First-principles data

* Cs<sub>2</sub>GeCl<sub>5</sub>Br in I4mm, under uniaxial strain of +1.6% in the [110] direction: DFT-r2SCAN (remark: without LO-TO splitting) top zone-centre optical mode 298 1/cm
* GaB<sub>2</sub>NAs<sub>2</sub> in P3m1, under 6 GPa pressure: DFT-PBEsol (remark: doubtful: the gap is so narrow that the bands may be crossed or inverted) calculated bandgap energy 0.1 eV